HSE06 hybrid DFT run on SrMg2WN4 (Pmn21), neutral Mg vacancy, 32-atom cell, from the pure elements (remark: doubtful: it includes the strain energy of another functional's geometry) finished: defect formation enthalpy ΔHf = 6.51 eV
HSE06 hybrid DFT run on Au2 Ba1 O2 (I41/amd), neutral interstitial hydrogen, pure-element reservoirs, 30-atom supercell finished: defect formation enthalpy ΔHf = 0.60 eV
r2SCAN+D3(BJ) run on Ag5 Br2 F3 (C2/m), neutral silver monovacancy (10-fold site), pure-element reservoirs, 30-atom supercell (remark: doubtful: it includes the strain energy of another functional's geometry) finished: defect formation enthalpy ΔHf = 0.76 eV
r2SCAN meta-GGA run on As1 Ga5 In1 P5 (Cm), neutral phosphorus monovacancy (site 1 of 5), pure-element reservoirs, 36-atom supercell finished: defect formation enthalpy ΔHf = 1.98 eV